Calculated properties

## rutile GeO2, Os_Ge defect, charge 0, spin 1, about D2h symmetry, nucleus: Ge with 6 O at 1.86 to 1.93 Å, 2.93 Å from the atom with the most spin, mean of 2 alike
DD-PBE0 on HSE06 geometries results
remark: the isotropic part lacks core polarization
isotropic ⁷³Ge hyperfine coupling a: 4.20 MHz
axial ⁷³Ge hyperfine coupling b (A∥ = a + 2b): 0.08 MHz

## α-Ge, P_Ge-Bi_Ge associate, at the measured lattice, charge +1, spin 1/2, about Cs symmetry, nucleus: Ge with 4 Ge at 2.44 to 2.45 Å, 10.46 Å from the atom with the most spin, mean of 2 alike
HSE06 hybrid DFT results
remark: this charge is never the stable one; the isotropic part lacks core polarization
isotropic ⁷³Ge hyperfine coupling a: -9.97 MHz
axial ⁷³Ge hyperfine coupling b (A∥ = a + 2b): -0.39 MHz